DFT results

* amorphous B55Al24Ge12Si9 oxide: r2SCAN with HSE06's shift (remark: a learned potential made the glass) calculated Tauc gap 6.25 eV, refractive index at 633 nm 1.512
* amorphous In60Zn40 oxide: r2SCAN+rVV10 (remark: a learned potential made the glass) density 6.435 g/cm³, Young's modulus 104 GPa, mean coordination of the cations 4.98, mean bond length 2.100 Å, formation energy -1.68 eV/atom
* amorphous Hf27Al26Ti24Si23 oxide: r2SCAN with HSE06's shift (remark: a learned potential made the glass) calculated Tauc gap 4.36 eV, refractive index at 633 nm 1.924
* amorphous Te-Ge (23 at.% Ge, balance Te): r2SCAN+rVV10 (remark: a learned potential made the glass) density 5.397 g/cm³, Young's modulus 19.4 GPa, mean coordination 2.58, mean bond length 2.701 Å, formation energy 0.0761 eV/atom
* amorphous indium tin zirconium oxide (In0.47Sn0.3Zr0.23O1.765): r2SCAN with HSE06's shift (remark: a learned potential made the glass) refractive index at 633 nm 2.104
* amorphous Nb78La22 oxide: r2SCAN with HSE06's shift (remark: a learned potential made the glass) calculated Tauc gap 4.21 eV, refractive index at 633 nm 2.190
* amorphous silicon aluminum titanium boron oxide (Si0.4Al0.31Ti0.19B0.1O1.795): r²SCAN (remark: a learned potential made the glass) static dielectric constant 6.73
* amorphous Zr-B (38 at.% B, balance Zr): r²SCAN (remark: a learned potential made the glass) density 6.082 g/cm³, mean coordination 11.2, mean bond length 2.839 Å, formation energy -0.316 eV/atom